Calculated properties

| crystal | system | functional | remark | result |
|---|---|---|---|---|
| amorphous SiO2 with a surface OH density of 4.1 nm⁻² | etch step (*O)SiCl3 + HF(g) → *OH + SiCl3F(g) (HF breaking the last Si-O back bond; once the site has reacted with 2 HCl), Si site with initial bond lengths Si-O 1.61 Å and Si-Cl 2.01, 2.03, 2.04 Å, breaking the 1.61 Å bond, 1.45 nm² cell | rev-vdW-DF2//r2SCAN+rVV10 | r2SCAN+rVV10 missed its lab check on barriers; one patch of a glass that a learned potential made; one site of one small amorphous model; the surface is metastable, as it has a lower form | forward barrier from the adsorbed state 1.32 eV; transition-state energy relative to the separated reactants 0.73 eV; reverse barrier height measured from the adsorbed product state 1.08 eV |
| monoclinic-phase HfO2(-111) with no adsorbates | reaction Hf(NMe2)3* → Hf(NMe2)2* + NMe2* (further dissociation; following Hf(NMe2)4 → Hf(NMe2)3* + NMe2*; the grafted Hf is bonded to three O of the surface), in-plane supercell area 1.31 nm² | ωB97M-V//r2SCAN+rVV10 | not checked against measurements | activation energy 1.75 eV; Ea,rev 0.39 eV |
| Si(111), with one H on each top Si atom | etch step (*Si)Si(OH)3 + H2O(g) → *SiH + Si(OH)4(g) (H2O breaking the last Si-Si back bond), 1.15 nm² cell | r2SCAN+rVV10 | this method missed its lab check on barriers; the reference surface relaxed to a lower form | activation energy Ea, referenced to the adsorbed state 1.34 eV; transition-state energy relative to the separated reactants 0.84 eV; Ea,rev (from the adsorbed products) 1.96 eV |
| NH2/NH-terminated β-Si3N4(0001) (6.0 NH2/nm², 6.0 NH/nm²) | etch step (*N)2(*NH)GeF + HF(g) → (*N)2GeF2···*NH2 (HF adding across the Ge-N back bond (to *NH); Ge in place of the reacting Si atom), A_cell = 1.50 nm² | HSE06-D3(BJ)//r2SCAN+rVV10 with a CCSD(T) cluster correction | r2SCAN+rVV10 missed its lab check on barriers; a higher saddle may lie on the way | forward barrier from the adsorbed state 1.30 eV; transition-state energy relative to the separated reactants 0.59 eV; Ea,rev 0.47 eV |